Calculated properties

## Mg6TiO8 [Fm-3m]
rigid-ion Morse (force field) results
lowest q = 0 optical phonon frequency ν_opt (minus sign if imaginary): 156.1 cm⁻¹